Computed values

CCSD(T)//ωB97X-D3(BJ) gives the addition reaction MoOF4 + N2H4 → Mo(NH2NH)(OH)F4 in the gas phase (remark: not checked against measurements; its basis overbinds saddles with such heavy atoms, so the barrier is probably too low) an enthalpy of the singlet transition state relative to the separated reactants at 298 K of 58.7 kJ mol⁻¹.
DFT (r2SCAN) predicts that an O atom (bonded to 3 In at 2.02 to 2.19 Å) in In2O3 (amorphous) (undefected host, quenched structure no. 3) (remark: such values missed their lab check; a learned potential made the glass) has a C_Q(¹⁷O) of 5.12 MHz and a quadrupolar asymmetry of 0.52.
ωB97M-V//r²SCAN+rVV10 gives the etch step *Al + *OH + HF(g) → *Al-F + H2O(g) (HF turning OH into H2O; once the site has reacted with 1 HF) on clean (0001) facet of α-Al2O3 (1.37 nm² supercell) (remark: not checked against measurements; a barrierless path may exist; a higher saddle may lie on the way; a lower path may exist; a surface atom is also pulled from its site; the saddle covers only a later part of the step; the saddle covers only part of the step) a barrier for the reverse step, starting from the adsorbed products of 0.86 eV.
rev-vdW-DF2 gives an adsorbed indium cluster of 4 atoms on clean GaN(10-10) (lowest total energy among the structures sampled, no cluster-surface reaction) (remark: the same calculation in r2SCAN+rVV10 missed its lab check) an energy per atom to break the cluster up completely into isolated adatoms on the surface of 0.31 eV, a detachment energy of one atom to an isolated adatom of 0.57 eV, a per-atom atomization energy of the supported cluster, to free atoms and the bare surface of 2.46 eV and an E_2 + E_2 − EN (adsorbed clusters, N the total number of atoms) of 0.94 eV.
harmonic transition-state theory on optB88-vdW//rev-vdW-DF2 predicts that the reaction AlH(Cp)* → AlH* + (Cp)* on Al/Sc-terminated Al3Sc(111) (remark: the same calculation in rev-vdW-DF2 missed its lab check on barriers) has a log10(k1/s⁻¹), forward step, T = 200 °C of 7.3, a log10(k1/s⁻¹), forward step, T = 300 °C of 8.3, a log10(k1/s⁻¹), forward step, T = 400 °C of 9.0 and a log10 of the reverse rate constant in s⁻¹ at 300 °C, per site at unit coverages of 4.3.
DFT (PBEsol) predicts that MgIn3 in Pm-3m, No. 221 (remark: not checked against measurements) has an electron-phonon coupling strength λ of 0.528, a transport e-ph coupling strength λtr of 0.465 and an Allen-Dynes logarithmic average phonon frequency of 7.84 meV.
r²SCAN+rVV10 predicts that a free-standing ZrO2 slab (parent phase: polar orthorhombic Pca21, orientation: (010), cation layers: 6) (polar axis along c, 2 O per surface replaced by 2 F each, per 27 Å² cell) (remark: not checked against measurements; it may have no barrier to the lower form; only metastable) has an average cation Bader charge in cation layer 1 (counted from the surface with the higher vacuum level) of 2.75 e, an average cation Bader charge in cation layer 2 (counted from the surface with the higher vacuum level) of 2.68 e, an average cation Bader charge in cation layer 3 (counted from the surface with the higher vacuum level) of 2.68 e, an average cation Bader charge in cation layer 4 (counted from the surface with the higher vacuum level) of 2.68 e, an average cation Bader charge in cation layer 5 (counted from the surface with the higher vacuum level) of 2.69 e and an average cation Bader charge in cation layer 6 (counted from the surface with the higher vacuum level) of 2.78 e.
optB88-vdW//rev-vdW-DF2 gives the reaction RuH2(PF3)3* → RuH(PF3)3* + H* on Al-terminated RuAl(100) (remark: this method puts whole depositions too far uphill) a ΔE_rxn (species adsorbed separately) of -0.87 eV.